| crystal | symmetry | theory | result |
|---|---|---|---|
| TmIn | #221 | r2SCAN | imaginary part of the interband dielectric function at 0.5 eV 3.9; imaginary part of the interband dielectric function at 0.75 eV 13; imaginary part of the interband dielectric function at 1 eV 32; imaginary part of the interband dielectric function at 1.25 eV 44; imaginary part of the interband dielectric function at 1.5 eV 35; imaginary part of the interband dielectric function at 2 eV 26 |
| AlWO4 | Cmmm | r2SCAN+U | occupation n_3p per Al atom 0.6; aluminum 3p band centre (filled states only, valence band top at zero) -5.68 eV; occupation n_5d per W atom 3.2; tungsten 5d band centre (filled states only, valence band top at zero) -4.85 eV; occupation n_2p per O atom 5.0; oxygen 2p band centre (filled states only, valence band top at zero) -4.27 eV |
| La3Ag4Ga4 | Immm | r2SCAN | shear modulus 23.9 GPa; tensile modulus 64.3 GPa; Poisson's ratio ν 0.35; D<sub>calc</sub> 7.42 g/cm3; bulk modulus 65.2 GPa; elastic anisotropy (universal index) 1.8 |
| K3ReO2(CN)4 | P-1 | r2SCAN | occupation n_2p per O atom 4.8; oxygen 2p band centre (filled states only, valence band top at zero) -2.63 eV; occupation n_2p per N atom 3.6; nitrogen 2p band centre (filled states only, valence band top at zero) -2.99 eV |